Simulation summary

attack of aqueous F⁻, accompanied by NH4⁺, on SiGe (modeled by the SiH(OH)2-GeH3 cluster) with rupture of the Si–Ge bond, extra explicit H2O: 3, etchant: 1 mol/L, preassociated, mechanism: associative | ωB97M-V/SMD//B3LYP-D4 (remark: this method missed its lab check; ωB97M-V's barriers for Ge and SiGe are far above those from measured etch rates) | Δ‡G at 25 °C (greatest increase from the reactants or any preceding local minimum): 31.4 kJ mol⁻¹ | lg(k/s⁻¹) per bond from Eyring theory at 25 °C and c(preassociated etchant) = 1 mol/L: 7.3
missing oxygen atom near the interface of o-Hf0.5Zr0.5O2(100) on a-SiO2, d = 0.7 Å from interface 1, in the o-Hf0.5Zr0.5O2 region | HISS (remark: one site in one model; a lower state of another sort isn't counted; the same calculation in HSE06 missed its lab check) | CTL (+2/+1) relative to the o-Hf0.5Zr0.5O2 VBM: 5.05 eV
aqueous H2O2/F⁻ oxidation of the Ge-Si bond in a Ge(SiH3)2(OH)-SiH3 cluster representing SiGe, 3 additional explicit water molecules, 1 M preassociated etchant, stepwise oxidation | r2SCAN-D4/SMD//B3LYP-D4 (remark: this method missed its lab check; ωB97M-V's barriers for Ge and SiGe are far above those from measured etch rates) | Δ‡G at 25 °C (greatest increase from the reactants or any preceding local minimum): 55.0 kJ mol⁻¹ | lg(k/s⁻¹) per bond from Eyring theory at 25 °C and c(preassociated etchant) = 1 mol/L: 3.2
cubic indium(III) oxide, N-for-O substitution (N_O), charge +2, spin 1/2, about C1 symmetry, nucleus: O with 4 In at 2.16 to 2.23 Å, 2.71 Å from the atom with the most spin | hybrid DFT (HSE06) | isotropic hyperfine parameter a for ¹⁷O: -15.5 MHz | anisotropic ¹⁷O hyperfine coupling constant b (A∥ = a + 2b): -7.82 MHz | eQV_zz/h at the ¹⁷O nucleus: 1.51 MHz | quadrupole asymmetry parameter: 0.44 | spin density integrated over the atom's Voronoi cell: 0.044 electrons | integrated s spin density inside the atomic PAW sphere: 0.002 electrons
cubic nickel disilicide (NiSi2) (Fm-3m), In-for-Si substitution (In_Si), element-rich limits at μi = μi(pure element) or where a vacancy formation energy reaches zero, other compounds neglected | DFT (r2SCAN) (remark: not checked against measurements) | In impurity formation energy in the Ni-rich limit, referenced to bulk In: 0.63 eV | In impurity formation energy in the Si-rich limit, referenced to bulk In: 0.79 eV
reaction RuCp(CO)2* → Ru(CO)2* + (Cp)* on Ru(10-11) | r2SCAN+rVV10//rev-vdW-DF2 (remark: this method puts whole depositions too far uphill) | reaction energy E_rxn, non-interacting separate adsorbates: -0.58 eV
gas-phase ion-pair formation e⁻ + LaCl3(py) → LaCl2(py)⁺ (rearranged) + Cl⁻ + e⁻, py: pyridine | r2SCAN-D4//ωB97X-D3(BJ) (remark: not checked against measurements) | thermodynamic threshold energy at 0 K: 6.80 eV
3C-SiC (F-43m), C on Si's site next to a vacancy of Si, 3C polytype, charge -1, Cs symmetry, local vibrational mode: the 3rd highest of 3, mostly of atoms other than the defect's C, in a phonon gap | DFT (r2SCAN) (remark: its lab check passed, but had no case like this) | harmonic frequency: 663 1/cm | vibrational frequency in the harmonic approximation with the defect's C labelled as ¹³C rather than ¹²C: 662 1/cm
regular N atom (as a self-trapping site) near the interface of SiO2 on Si3N4, distance to interface 1 = 3.1 Å, in a-Si3N4, Si coordination number 3 | hybrid DFT (HSE06) (remark: one site in one model) | integrated spin density in charge state 0: 0.00 Bohr magnetons
α-aluminum oxide (R-3c), Ag interstitial (Ag_i), charge +2, spin 1/2, about Ci symmetry, nucleus: Ag with 6 O at 2.07 to 2.18 Å and 2 Al at 2.30 Å, part of the defect and with the most spin | r2SCAN on HSE06 geometries (remark: transition-metal guests' couplings missed their lab check; the orbital term is left out, and may be large) | anisotropic ¹⁰⁷Ag hyperfine constant b (A∥ = a + 2b): 29.8 MHz
N occupying the oxygen site in amorphous 1:2:1 In-Ga-Zn oxide, at an O site with original bond lengths of 1.82 and 1.87 Å (Ga–O) and 2.08 Å (In–O) | hybrid DFT (HSE06) (remark: a learned potential made the glass; not checked against measurements, and a related check on crystals missed; a single hole may be bound too weakly; one site in one model; includes a lasting rearrangement of the glass) | donor ionization energy (+/0): 1.30 eV | trap level Et − Ev (+/0): 1.45 eV
an extra Ir atom in amorphous Ta3N5, charge +1, mean over cells | HSE06 on r2SCAN geometries (remark: not checked against measurements; a learned potential made the glass; a lower path may be missing; an electronic state is unsure) | migration energy barrier to a distance of 10 Å, referenced to the lowest site: 2.59 eV
Pca2₁ Hf0.5Zr0.5O2 with 3.12% La on cation sites and 1.56% H on anion sites, zero stress, one Zr16Hf15LaO63H special quasirandom structure (SQS) | DFT (PBEsol) (remark: not checked against measurements) | computed band gap (counting any defect levels): 4.0 eV
In adatom on freestanding perfect graphene, biaxially stretched by 6%, at its landing site | r2SCAN+rVV10 | net atomic charge of In from Bader analysis: 0.71 e | shortest indium–carbon distance: 2.82 angstrom
uncovered Pd(111) surface, reaction NH3 → NH2* + H* (dissociative adsorption), lateral cell area of 1.05 nm² | rev-vdW-DF2//r2SCAN+rVV10 (remark: not checked against measurements; its electronic state is in doubt) | E_ads before reaction (negative = bound): -0.98 eV | reaction energy relative to the separated reactants: -0.58 eV
reaction AlBrCl* → AlCl* + Br* on D023-ZrAl3(110) | non-spin-polarized r2SCAN+rVV10//rev-vdW-DF2 (remark: the same calculation in rev-vdW-DF2 missed its lab check; these minima needn't be the lowest) | forward Eb with the local minimum just ahead of the TS on the path as initial state: 0.220 eV | reverse activation barrier from the local minimum immediately after the transition state: 0.178 eV
Pca2₁ Hf0.5Zr0.5O2 with 6.25% Al on cation sites and 3.12% F on anion sites, zero stress, one Hf15Zr15Al2O62F2 special quasirandom structure (SQS) | DFT (PBEsol) (remark: not checked against measurements) | Hill-averaged bulk modulus: 197 GPa | arithmetic mean of the Voigt and Reuss shear moduli: 99 GPa
pristine Mo(110) slab, band of the Mo-F stretch of F bonded to Mo and W (one mode per cell) at the reacting site before the step WF4* → WF3* + F* (earlier: WF6 dissociates at its bond to F, then the fragment gives F to the face), A_cell = 1.1 nm² | DFT (PBEsol) (remark: not checked against measurements) | infrared intensity per cell for polarization perpendicular to the surface: 1.9 km/mol
gallium(III) nitride (GaN), complex of an As-for-N substitution and a Mn-for-Ga substitution (As_N–Mn_Ga), charge 0, spin 2, about C3v symmetry, nucleus: Ga with 4 N at 1.92 to 1.99 Å, 2.8 Å from the atom with the most spin, mean of 3 alike | DD-PBE0 on HSE06 geometries | nuclear quadrupole coupling constant (NQCC) of gallium-69: 10.8 MHz | spin density integrated over the atom's Voronoi cell: 0.004 electrons
W self-diffusion along the coherent interface of W(001) with TiN(001), 1:1 lattice match, 0° rotation, strains of 5.9% and 5.9% in TiN | RPBE (remark: the same calculation in r2SCAN missed its lab check; an idealized interface) | tungsten vacancy formation energy: 2.77 eV | E_f(W_i): 7.01 eV
reaction of BBr3 with SiH2Cl2 to form BBr2SiHCl2 and HBr in the gas phase | ωB97M-V//ωB97X-D3(BJ) (remark: not checked against measurements) | 298 K activation enthalpy for the singlet channel measured from the separated-reactant asymptote: 153.0 kJ mol⁻¹
amorphous In-Ga-O with In:Ga = 1:2, O atom (of a hydroxyl; neighbours Ga at 1.92 Å (which has 4 O), In at 2.13 Å (6 O); H at 0.976 Å; 0.98 Å from the defect) at interstitial H (charge +1; as a hydroxyl; nearest metals Ga at 2.5 Å, In at 2.6 Å, Ga at 2.7 Å, Ga at 2.8 Å and In at 3.2 Å), broadening width 1 eV, energies corrected to reproduce the experimental peak in ZnO | r2SCAN with half a core hole (remark: such values missed their lab check; a learned potential made the glass) | O K-edge onset energy (σ = 0.25 Mb): 533.55 eV | O K-edge XAS centroid (528–548 eV): 540.27 eV | O K-edge XAS peak position (1st of 3 peaks): 534.7 eV | O K-edge photoabsorption peak location (no. 2 of 3): 539.2 eV | O K-edge photoabsorption peak location (no. 3 of 3): 544.3 eV
t-tellurium, Cu interstitial (Cu_i), using elemental reference phases for the atomic chemical potentials | hybrid DFT (HSE06) (remark: an unsure finite-size correction; a lower state may be missing; not checked against measurements) | formation energy (EF = Eg/2): 0.49 eV | defect formation energy at the valence band maximum (q = +1): 0.18 eV
Pt monomer on monolayer WS2 | DFT (PBEsol) (remark: the same calculation in r2SCAN+rVV10 missed its lab check on metal adatoms) | adatom adsorption energy, E_ads = E(slab+atom) − E(slab) − E(atom): -3.328 eV
diamond cubic Si (Fd-3m), Se on Si's site next to Te on Si's site, charge +1, spin 1/2, about C3v symmetry, nucleus: Si with 3 Si at 2.33 to 2.35 Å and 1 Te at 2.57 Å, 4.83 Å from the atom with the most spin, mean of 3 alike | PBEsol on HSE06 geometries (remark: probably depends on the cell's size; sensitive to the k-mesh; the isotropic part lacks core polarization) | isotropic HFCC of ²⁹Si: -2.32 MHz | anisotropic ²⁹Si hyperfine constant b (A∥ = a + 2b): -1.43 MHz
HfO2 (amorphous, bare surface), Cl atom (bonded to Hf of the surface) of reacted HCl (split into Cl (on Hf) and H (on O)), surface concentration Γ = 0.84 nm⁻² | PBEsol ΔSCF on r2SCAN+rVV10 geometries (remark: not checked against measurements; one small patch, and a learned potential made the glass; other products may be lower) | Cl 2p3/2 binding energy shift relative to Cl bonded to H in gas-phase HCl: -3.74 eV
amorphous phase of In-Ga-Zn-O with 5:1:3 cation stoichiometry, In atom (neighbours O at 2.02, 2.09, 2.24 and 2.28 Å; nearest metal Zn at 3.17 Å; 1.91 Å from the defect) at an O vacancy with one H 2.3 Å away (charge 0; as H on metal; the missing O was bonded to 3 In and 1 Zn; the metals nearest to the vacant site are In at 1.9 Å, In at 2.0 Å, In at 2.7 Å, Zn at 2.7 Å and In at 3.4 Å) | DFT (r2SCAN) (remark: a learned potential made the glass; the structure isn't a minimum in HSE06; this form is never the stable one in HSE06) | local s spin magnetization inside the PAW sphere: 0.041 electrons | p-projected spin density integrated over the atomic PAW sphere: 0.050 electrons | l = 2 spin population in the atom's PAW augmentation sphere: 0.015 electrons
amorphous In-Ga-O with In:Ga = 1:5, Ga atom (bonded to 5 O; 2.71 Å from the defect) at interstitial H (charge -1; as a hydroxyl; nearest metals Ga at 2.6 Å, Ga at 2.6 Å, Ga at 2.7 Å, Ga at 2.8 Å and Ga at 3.0 Å) | LAK on r2SCAN geometries (remark: such values missed their lab check; a learned potential made the glass; metals trap two of the electrons, and in HSE06 such forms are almost never as stable as charge +1; includes a lasting rearrangement of the glass) | ⁷¹Ga quadrupolar coupling constant C_Q: -15.7 MHz
chlorine-modified amorphous InGaZnO4 (bare starting surface, 7.7 substitutions/nm², each replacing one O with 2 Cl), removal of one surface atom as InCl3(g), A = 1.16 nm² per surface cell | r2SCAN+rVV10 (remark: not checked against measurements; a rebuilt layer, which a real surface needn't reach; an upper bound; one patch of a glass that a learned potential made) | energy required for removal at the least strongly held site found, any ligands being taken from the surface: 1.94 eV
otherwise clean Si(001)-2×1, with its top layer of Ge, reaction SnH2* → SnH* + H* (decomposition of an adsorbed fragment; the group's H moves to a surface Ge atom that is bonded to its site) bridging neighbouring atoms of two dimers in one row (Ge and Ge), 2.36 nm² cell | r2SCAN+rVV10 (remark: the reference surface relaxed to a lower form) | zero-point-energy contribution to the activation barrier: -0.05 eV | zero-point correction to the reaction energy: 0.02 eV
cubic yttria, Hf-for-Y substitution (Hf_Y), charge 0, spin 1/2, on the Y site with 6 O at a mean 2.28 Å, about C1 symmetry, nucleus: Y with 6 O at 2.23 to 2.43 Å, with the most spin | PBEsol on HSE06 geometries (remark: hardly checked against measurements for such a metal; the orbital term is left out, and may be large; the isotropic part lacks core polarization) | isotropic hyperfine constant a of yttrium-89: -36.5 MHz | ⁸⁹Y uniaxial hyperfine constant (A∥ − a_iso)/2: -3.05 MHz
amorphous Ga-Zn-O with Ga:Zn = 5:1, O atom (bonded to 3 Ga; 3.04 Å from the defect) at interstitial H (charge +1; as a hydroxyl; nearest metals Ga at 2.3 Å, Zn at 2.3 Å, Ga at 2.7 Å, Ga at 3.0 Å and Ga at 3.6 Å) | DFT (r2SCAN) (remark: such values missed their lab check; a learned potential made the glass) | electric quadrupole coupling constant C_Q of the O-17 nucleus: 5.65 MHz | η (EFG): 0.46